Computed values

Q: What does r2SCAN+U give for the (11-26) face of LiNbO3-type ZnTiO3?
A: The surface energy is 1.32 J/m².